First-principles data

We ran rev-vdW-DF2//r2SCAN+rVV10 on the reaction Co(CO)3(NO) → Co(CO)3* + NO* on clean Ru(0001) (supercell area of 1.01 nm²) (remark: r2SCAN+rVV10 missed its lab check on barriers; the saddle may be that of another motion) and found that its activation barrier from the adsorbed state is 0.43 eV and its TS energy relative to separated reactants is -3.11 eV. We ran transition-state theory on r2SCAN+rVV10 on the reaction MoF6 → MoF5* + F* on TiN(111) fully covered by NH groups sitting where the next N atoms would be (cell footprint 0.93 nm², gas pressure set to 10 Pa) (remark: this method missed its lab check on sticking probabilities; a structure isn't fully relaxed) and found that its log10 of the backward rate constant (s⁻¹) at 250 °C is 1.2.